Calculated properties

Q: What does r²SCAN give for the point defect $\mathrm{Sb_{Cd}}$ in ordered Mg$_{0.5}$Cd$_{0.5}$SiP$_2$ (I$\bar{4}$) (sublattice concentration 1/4)?
A: The lattice constant a is 5.801 Å, the lattice constant c is 10.09 Å, the mean distance from the doped site to its 4 nearest neighbours is 2.692 Å and the change in volume per atom is 1.140 %.

Q: What does PBEsol+DMFT give for TiWCr2N2 (P4mm)?
A: The largest lasting moment of a d shell in the paramagnet is 0.268 μB and the largest instantaneous moment of a d shell is 1.983 μB.

Q: What does r²SCAN give for the point defect $\mathrm{Sc_{Zr}}$ in YZr$_3$N$_4$ (Pm$\bar{3}$m) (sublattice concentration 1/12)?
A: The density of states within about 0.4 eV of the Fermi level is 0.274 states/eV per atom.

Task: estimate the BEEF-vdW result for a neutral Pt vacancy (site 3 of 4) in Pt4CuAl7 (R3m) (48-atom cell).
Answer: density of states within about 0.4 eV of the Fermi level 0.384 states/eV per atom